Within r2SCAN+rVV10, Ag₃PS₄ (Pmn2₁) is found to have a net moment of 0.00 μB per atom.
Ag₃ICl₂ (Cmcm) was studied in r2SCAN+rVV10, where its net moment equals 0.00 μB per atom.
ScOF (R3̄m) was studied in r2SCAN+rVV10, where its net moment equals 0.00 μB per atom.
Within r2SCAN+D4, NbO₂Br (P2₁/m) is found to have a net moment of 0.00 μB per atom.
Within PBE, Ce₂Ir₅B₂ (R3̄m) is found to have a net moment of 0.00 μB per atom.
NaB₂O₂N (Fmm2) was studied in r2SCAN+rVV10, where its net moment equals 0.00 μB per atom.
Within r2SCAN+rVV10, Cs2SnBrF5 (I4mm) is found to have a net moment of 0.00 μB per atom.
Within r2SCAN, BaPdZn (P4/nmm) is found to have a net moment of 0.00 μB per atom.
Within r2SCAN+rVV10, Na₃LiSi₂O₆ (P2₁) is found to have a net moment of 0.00 μB per atom.
PtTe₂ (P3̄m1) was studied in r2SCAN+rVV10, where its net moment equals 0.00 μB per atom.
Within r2SCAN+rVV10, orthorhombic GeS is found to have a net moment of 0.00 μB per atom.
CoAuO₂ (R3̄m) was studied in r2SCAN+rVV10, where its net moment equals 0.00 μB per atom.
Within r2SCAN+rVV10, KOH (Cmc2₁) is found to have a net moment of 0.00 μB per atom.
Within PBEsol, B2 YIn (Pm-3m) is found to have a net moment of 0.00 μB per atom.
Within r2SCAN, AgAlO₂ (Pna2₁) is found to have a net moment of 0.00 μB per atom.
Within r2SCAN, Si₄BC₄P (R3m) is found to have a net moment of 0.00 μB per atom.